NiRh$_{2}$Te$_{4}$ in Fd$\bar{3}$m / r2SCAN / g(E$_{F}$): 0.34 per eV per atom
Cu$_{10}$Zn in C2/m / r2SCAN / g(E$_{F}$): 0.28 per eV per atom